{"formula": "pyrite-type PtP₂", "case": "Co-on-Pt substitution, sublattice concentration 1/8", "xc": "MACE-MPA-0 (machine-learned potential)", "substitution energy [eV]": 1.1}
{"formula": "BaBi2Al2O7", "sg": "R32", "case": "Ge substituting for Bi, 1 in 8", "xc": "PBEsol", "substitution energy [eV]": -0.2}
{"formula": "orthorhombic MgNiO₂", "sg": "#47", "case": "Cl-on-O substitution (next to 4 Mg and 2 Ni), sublattice concentration 1/24", "xc": "mBEEF", "remark": "doubtful: it includes the strain energy of another functional's geometry", "substitution energy [eV]": 5.3}
{"formula": "monoclinic ThBrCl", "sg": "#11", "case": "S-on-Br substitution, sublattice concentration 1/8", "xc": "r2SCAN+D3(BJ)", "substitution energy [eV]": 0.1}
{"formula": "scheelite-type SrMoO₄", "case": "Ba-on-Sr substitution, sublattice concentration 1/8", "xc": "LDA", "remark": "doubtful: it includes the strain energy of another functional's geometry", "substitution energy [eV]": 0.3}
{"formula": "trigonal Pd₆Ge₂Sb", "sg": "#157", "case": "Ga-on-Sb substitution, sublattice concentration 1/6", "xc": "PET-OMat-S (machine-learned potential)", "substitution energy [eV]": -0.7}
{"formula": "tetragonal Fe₄Co₃Pd", "sg": "#139", "case": "Rh-on-Co substitution (next to 4 Co and 8 Fe), sublattice concentration 1/12", "xc": "MACE-MPA-0 (machine-learned potential)", "remark": "doubtful: it relaxed to a cell whose proportions differ from the given one's by over 8%", "substitution energy [eV]": 0.1}
{"formula": "tetragonal LaCoGe₃", "sg": "#107", "case": "Ga-on-Ge substitution (5-fold site), sublattice concentration 1/15", "xc": "MACE-MPA-0 (machine-learned potential)", "substitution energy [eV]": 0.1}
{"formula": "orthorhombic CaTl₂O₄", "sg": "#63", "case": "Pb-on-Tl substitution, sublattice concentration 1/12", "xc": "PBEsol", "substitution energy [eV]": -0.7}
{"formula": "trigonal ZrIrP", "sg": "#157", "case": "Ru-on-Ir substitution, sublattice concentration 1/9", "xc": "PBEsol", "substitution energy [eV]": -0.2}
{"formula": "Ti₂AlN MAX phase", "case": "F-on-N substitution, sublattice concentration 1/8", "xc": "PBEsol", "substitution energy [eV]": 1.4}
{"formula": "rhombohedral Pb₄SnSeTe₄", "sg": "#166", "case": "In-on-Sn substitution, sublattice concentration 1/4", "xc": "optPBE-vdW", "remark": "doubtful: it includes the strain energy of another functional's geometry", "substitution energy [eV]": 0.3}
{"formula": "fluorite-type PtAl2", "sg": "Fm-3m", "case": "Lu substituting for Pt, 1 in 16", "xc": "HSE06", "substitution energy [eV]": 3.3}
{"formula": "tetragonal TaMoN", "sg": "#129", "case": "Mg-on-Mo substitution, sublattice concentration 1/8", "xc": "PBEsol", "substitution energy [eV]": 1.9}
{"formula": "orthorhombic UReB₄", "sg": "#65", "case": "Nb-on-U substitution, sublattice concentration 1/4", "xc": "LDA+SOC", "remark": "doubtful: it includes the strain energy of another functional's geometry", "substitution energy [eV]": 1.5}
{"formula": "orthorhombic SnTeS₄", "sg": "#31", "case": "Bi-on-Te substitution, sublattice concentration 1/4", "xc": "LDA", "remark": "doubtful: it includes the strain energy of another functional's geometry", "substitution energy [eV]": -0.3}
{"formula": "tetragonal Li₂HgSnTe₄", "sg": "#121", "case": "Sb-on-Sn substitution, sublattice concentration 1/4", "xc": "MACE-MPA-0+D3(BJ) (machine-learned potential)", "substitution energy [eV]": 0.9}
{"formula": "orthorhombic Rb₂GeAs₂", "sg": "#72", "case": "S-on-As substitution, sublattice concentration 1/12", "xc": "PBEsol", "remark": "doubtful: it relaxed to a cell whose proportions differ from the given one's by over 8%", "substitution energy [eV]": -0.5}
{"formula": "tetragonal FePt₂Ni", "sg": "#123", "case": "In-on-Ni substitution, sublattice concentration 1/8", "xc": "r2SCAN", "substitution energy [eV]": 0.1}
{"formula": "Ru5Si3", "sg": "Pbam", "case": "Co substituting for Ru (next to 7 Ru and 6 Si), 1 in 20", "xc": "HSE06", "substitution energy [eV]": 0.6}
{"formula": "monoclinic CoPt₇Ni₆", "sg": "#12", "case": "Pd-on-Pt substitution (site 1 of 4), sublattice concentration 1/21", "xc": "r2SCAN", "substitution energy [eV]": 0.3}
{"formula": "2H-WS2", "sg": "P63/mmc", "case": "Si substituting for W, 1 in 8", "xc": "vdW-DF3-opt1", "substitution energy [eV]": 4.0}
{"formula": "alpha-Ta₂C", "sg": "#164", "case": "Au-on-Ta substitution, sublattice concentration 1/18", "xc": "r2SCAN", "substitution energy [eV]": 3.5}
{"formula": "monoclinic SnPtO₄", "sg": "#10", "case": "Bi-on-Sn substitution, sublattice concentration 1/4", "xc": "HSE06", "remark": "doubtful: it includes the strain energy of another functional's geometry", "substitution energy [eV]": 3.2}